| crystal | space group | theory | MLIP-predicted lowest ω_opt(Γ) (< 0 if imaginary) [cm^-1] | MLIP highest zone-center phonon frequency without the non-analytical correction [cm^-1] | lowest phonon frequency at cell-doubling wavevectors from a machine-learning potential (negative if imaginary) [cm^-1] | largest imaginary phonon frequency from a machine-learning potential (given as negative, 0 if none) [cm^-1] | maximum phonon frequency (machine-learning potential) [cm^-1] |
|---|---|---|---|---|---|---|---|
| tetragonal Cd2 In37 Rh5 | P422, No. 89 | a learned potential, harmonic, on a structure that the potential relaxed and DFT didn't | -14 | 192 | -14 | -14 | 194 |